First-principles data

Randomly distributed substitutional P on Al sites in ruthenium aluminide (RuAl) [Pm-3m] (2.8 per 100 lattice sites, or 6% of the Al sites) was studied in r2SCAN on PBEsol geometries, where its density of states at the Fermi level equals 0.70 states/(eV atom).
Within PBEsol, randomly distributed substitutional F on Ni sites in nickel monoaluminide (NiAl) [Pm-3m] (6.1 per 100 lattice sites, or 12% of the Ni sites) (remark: many defects may have changed form on relaxing) is found to have a density of states at the Fermi level of 0.36 states/(eV atom).